PBEsol+DMFT run on orthorhombic TiNb2Co6Ga3 (Immm, orthorhombic) finished: maximum long-time d-shell magnetic moment in the paramagnetic phase = 0.517 μ_B, max. instantaneous d moment = 1.696 μ_B, ratio of the quasiparticle effective mass to the band mass = 1.970